Q: What does PBE0-D3(BJ)/SMD//B3LYP-D4 give for the aqueous cleavage of the Si-H bond of Si(AsH2)(SiH3)(OH)-H (a cluster model of silicon with arsenic) by F⁻ (1 M etchant, 3 more waters treated explicitly, associative channel) (remark: this method missed its lab check)?
A: The largest free energy barrier at 25 °C measured from the reactants or any preceding minimum is 85.1 kJ mol⁻¹ and the base-10 logarithm of the per-bond Eyring rate in s⁻¹ at 25 °C and an etchant concentration of 1 mol L⁻¹ is -2.1.